Within DFT-HSE06, In_Hf defect near the interface between amorphous HfO2 and the amorphous InGaZn4O7 beneath it (0.6 Å from interface 2 in a-HfO2, coordinated by 7 O) (remark: one site in one model; a metastable level; not converged with the cell's size; this method missed its lab check) is found to have a thermodynamic transition level ε(0/-1) relative to the valence band maximum of amorphous InGaZn4O7 of 0.99 eV, a conduction band minimum of amorphous InGaZn4O7 minus the (0/-1) charge transition level of 1.48 eV, a thermodynamic transition level ε(0/-1) relative to the valence band maximum of amorphous HfO2 of 0.99 eV and a conduction band minimum of amorphous HfO2 minus the (0/-1) charge transition level of 4.56 eV.

Within DFT-r2SCAN, N_O defect near the interface between amorphous Al2O3 and the amorphous InGaZn4O7 beneath it (a-InGaZn4O7 side, 1.0 Å from interface 1, local coordination 1 Al + 2 Ga + 1 Zn) (remark: one site in one model; the glass itself may hold the carrier; includes a wider rearrangement of the stack; the same calculation in HSE06 missed its lab check) is found to have a thermodynamic transition level ε(+2/-1) relative to the valence band maximum of amorphous InGaZn4O7 of 0.43 eV.